First-principles data

saturated AlN(10$\bar{1}$0) with one Al–OH bond per topmost Al and one N–H bond per topmost N, band of the Al-O stretch of OH bonded to Al and Hf (one mode per cell) at the reacting site after the step O-H* + Hf(NMe2)4 → O-Hf(NMe2)3* + HNMe2, cell area 0.9 nm² | DFT (PBEsol) (remark: the product may have lower forms) | average interatomic distance in the bonds that stretch 1.768 Å
α-tin(II) oxide, $\mathrm{H_{i}}$-$\mathrm{K_{Sn}}$ pair, charge 0, C1 but nearly Cs symmetry, local vibrational mode: the 3rd highest of 3, a bend or wag of H across its bond to O | PBEsol at r2SCAN's lattice (remark: the structure may be metastable in r2SCAN) | harmonic wavenumber 769 cm-1
non-crystalline In-Ga oxide of metal composition In:Ga = 1:2, O atom (bonded to 1 In and 2 Ga; 3.09 Å from the defect) at an O vacancy with two H 3.5 and 4.1 Å away (charge 0; as two H on metals; the missing O was bonded to 1 In and 2 Ga; the metals nearest to the vacant site are Ga at 2.0 Å, In at 2.0 Å, Ga at 2.3 Å, In at 3.0 Å and In at 3.5 Å) | LAK on r2SCAN geometries (remark: such values missed their lab check; a learned potential made the glass) | NQCC C_Q for ¹⁷O 4.61 MHz
non-crystalline In-Ga oxide of metal composition In:Ga = 1:1, O atom (bonded to 1 In and 2 Ga; 2.67 Å from the defect) at an O vacancy with one H 2.1 Å away (charge -1; as H on metal; the missing O was bonded to 2 In and 1 Ga; the metals nearest to the vacant site are Ga at 1.6 Å, In at 2.0 Å, In at 2.2 Å, In at 3.7 Å and Ga at 3.7 Å) | DFT (r2SCAN) (remark: not checked against measurements; a learned potential made the glass; it may ionize in a larger cell; metals trap two of the electrons, and in HSE06 such forms are almost never as stable as charge +1; without the cell's charged background, about 0.2 eV higher per unit of positive charge; with the core hole its sign may differ) | initial-state O 1s core-level binding energy shift relative to the O average in the defect-free film -0.34 eV | ΔE$_{B}$(O 1s, initial state) with respect to the same site in the defect-free cell -0.30 eV
Ta substituted at the Ru position in non-crystalline Ru$_{50}$Ti$_{50}$, site average | RPBE on r2SCAN geometries (remark: not checked against measurements; a learned potential made the glass; sites were chosen for an easy hop of the host's atom) | E$_{bind}$ to an adjacent Ru vacancy (> 0 for attraction) -0.24 eV
gaseous InF3(SMe2), name: (dimethyl sulfide)trifluoroindium | binary-encounter-Bethe (BEB) theory on G0W0 levels//ωB97X-D3(BJ) (remark: not checked against measurements) | 12 eV total electron ionisation (EI) cross-section 0.0701 Å² | 15 eV total electron ionisation (EI) cross-section 0.904 Å² | 20 eV total electron ionisation (EI) cross-section 3.99 Å² | 30 eV total electron ionisation (EI) cross-section 9.16 Å² | 50 eV total electron ionisation (EI) cross-section 14.4 Å² | 70 eV total electron ionisation (EI) cross-section 16.1 Å²
gas-phase reaction SnH(CH$_{3}$)$_{3}$ + H$_{2}$ → SnH$_{2}$(CH$_{3}$)$_{2}$ + CH$_{4}$ | transition-state theory with Eckart tunneling on CCSD(T)//ωB97X-D3(BJ) (remark: the same calculation in ωB97M-V missed its lab check on rates; its basis overbinds saddles with such heavy atoms, so the barrier is probably too low) | log₁₀ of the second-order rate constant (cm³ molecule⁻¹ s⁻¹) in the infinite-pressure limit at 100 °C -49.2 | log₁₀ of the second-order rate constant (cm³ molecule⁻¹ s⁻¹) in the infinite-pressure limit at 200 °C -42.1 | log₁₀ of the second-order rate constant (cm³ molecule⁻¹ s⁻¹) in the infinite-pressure limit at 300 °C -37.0 | log₁₀ of the second-order rate constant (cm³ molecule⁻¹ s⁻¹) in the infinite-pressure limit at 400 °C -33.3
SiH$_{2}$Cl$_{2}$* → SiHCl$_{2}$* + H* step on Si-terminated Mo$_{3}$Si(110) at a CO precoverage of 3.0 nm⁻², surface cell area 1.35 nm² | RPBE//rev-vdW-DF2 (remark: not checked against measurements; an adsorbed state may be short-lived; it may split as it lands) | reaction energy at infinite separation of the adsorbed species 0.19 eV
the reaction Ni(iPr-amd)2* → Ni(CH3CH(CH3)NC(CH2)NCH(CH3)CH3)(iPr-amd)* + H* on Ni/Si-terminated NiSi(111) precovered with 3.9 I per nm², 1.54 nm² cell, iPr-amd: N,N'-diisopropylacetamidinate | harmonic transition-state theory on RPBE//rev-vdW-DF2 (remark: the barrier may be too high, as the path starts above the reactants' lowest state; may be too fast, as any rise to the separated fragments isn't counted; the reactant is unbound in this method, so this means little) | log10 k$_{fwd}$ (s⁻¹) at 200 °C -5.5 | log10 k$_{fwd}$ (s⁻¹) at 300 °C -2.4 | log10 k$_{fwd}$ (s⁻¹) at 400 °C -0.1
HfF$_{4}$(100), ligand transfer F* + GaCl3 → Cl* + GaFCl2, which hands Cl to a top Hf atom (originally bonded to 6 F), 1.52 nm² surface cell | r2SCAN+rVV10 | new chlorine–hafnium bond length in the product 2.30 Å
amorphous In-Zn oxide (In:Zn = 2:1), O atom (of a hydroxyl; neighbours In at 2.18 Å (which has 5 O), In at 2.22 Å (4 O), In at 2.59 Å (6 O); H at 0.991 Å; 0.99 Å from the defect) at an O vacancy holding two H (charge +2; as one H on metal and a hydroxyl; the missing O was bonded to 4 In; nearest metals In at 1.9 Å, In at 2.4 Å, In at 2.5 Å, In at 2.9 Å and Zn at 3.5 Å) | HSE06 on r2SCAN geometries (remark: such values missed their lab check; a learned potential made the glass) | NQCC C_Q for ¹⁷O -4.13 MHz | asymmetry parameter of the nuclear quadrupole interaction 0.87
Si$_{0.5}$Ge$_{0.5}$(100)-(2×1):H (one H bonded to each dimer atom), band of the Hf-N stretch of N bonded to two C and Hf (mixed with the rock of CH3 bonded to C; 2 modes per cell) at the reacting site after the step Si-H* + Hf(NEtMe)4 → Si-Hf(NEtMe)3* + HNEtMe, cell area 1.2 nm² | DFT (PBEsol) (remark: not checked against measurements; one random arrangement of the alloy; the product may have lower forms; rough, from few k-points) | IR intensity per cell summed over both in-plane directions 63 km/mol
4H-carborundum, $\mathrm{C_{i}}$-$\mathrm{S_{C}}$ pair, 4H polytype, charge +1, spin 1/2, on the hexagonal site of C, about C1 symmetry, nucleus: C with 1 C at 1.42 Å and 3 Si at 1.81 to 1.87 Å, 1.42 Å from the atom with the most spin | hybrid DFT (HSE06) | ¹³C isotropic hyperfine parameter a$_{iso}$ -6.99 MHz | ¹³C anisotropic hyperfine parameter b (A∥ = a + 2b) 8.52 MHz | Voronoi atomic spin population ρ 0.088 electrons | N$_{p}$↑ − N$_{p}$↓ in the atom's PAW sphere 0.034 electrons
Ru segregant at the coincidence interface between Ir(111) and β-Si$_{3}$N$_{4}$(0001), interfacial solute density of one atom per 1.60 nm², 25:3 surface cells in coincidence at 30°, Si$_{3}$N$_{4}$ side strained by 3.2% and 3.2% | DFT (r2SCAN) (remark: this method missed its lab check; an idealized interface, with no sites tried inside the Si3N4; the fracture surfaces are metastable) | Rice-Wang change in work of separation per solute atom, solute on the Ir fracture surface (negative if embrittling) -0.04 eV | W$_{sep}$(segregated) − W$_{sep}$(clean), solute on the Ir free surface 0.00 J m⁻²
C diffusion along the coincidence interface of Mo(110) with Ru(0001), matched at 15:16 surface cells, rotated by 24.7°, Ru strained by 3% and 0.9% | DFT (r2SCAN) (remark: this method missed its lab check; an idealized interface) | E(substitutional C) − E(most stable C state there) 1.53 eV | energy of the C interstitial relative to the lowest-energy C configuration there 0.00 eV
an adlayer of atomic C on Al-terminated D023-ZrAl3(110), 1.47 nm² cell | rev-vdW-DF2 (remark: not checked against measurements; the surface itself rearranges; lies above a mixture of thinner and denser layers in rev-vdW-DF2) | E$_{form}$ per adsorbate (mean, 4.1 nm⁻², reference states CH$_{4}$(g), H$_{2}$(g)) 2.10 eV | E$_{form}$ per adsorbate (mean, 6.1 nm⁻², reference states CH$_{4}$(g), H$_{2}$(g)) 1.92 eV